DFT results

compound; symmetry; system; method; remark; surface energy per unit area [J/m^2]
Cs2K3O; Immm, No. 71; (103) facet; GGA-PBEsol; perhaps lowered by a distortion; 0.1
C12H10; P21/c; (110) surface; r²SCAN+rVV10; -; 0.1